{"formula": "(111) TiNbIr2 surface", "sg": "P4/mmm, #123", "xc": "r²SCAN", "work function φ [eV]": 4.30}
{"formula": "(101) TiNiSi-type LaPtSn surface", "xc": "r2SCAN+rVV10", "work function φ [eV]": 2.88}
{"formula": "(001) ThAl12 surface", "sg": "I4/mmm, #139", "xc": "r²SCAN", "work function φ [eV]": 4.14}
{"formula": "(112) DyFe2SiC surface", "sg": "Cmcm, #63", "xc": "r²SCAN", "work function φ [eV]": 3.99}
{"formula": "(010) ordered Mg1.5Cd0.5Au3 surface", "sg": "P21/m, #11", "xc": "r²SCAN", "work function φ [eV]": 4.40}
{"formula": "(111) NaB6 surface", "sg": "Pm-3m, #221", "xc": "r²SCAN", "work function φ [eV]": 5.24}
{"formula": "(111) Sc5Sn4 surface", "sg": "Pnma, #62", "xc": "r²SCAN", "work function φ [eV]": 4.13}
{"formula": "CaCu5-type SrCu5", "sg": "P6/mmm", "case": "(30-31) surface", "xc": "r²SCAN", "work function φ [eV]": 3.42}